Computed values

| Compound | Symmetry | Functional | C K-edge XANES first-peak cross section (BSE) [Mb] |
|---|---|---|---|
| Ho2O2(CN2) | P-3m1, trigonal | the Bethe-Salpeter equation for an X-ray absorption spectrum (on r²SCAN's bands) | 14.3 |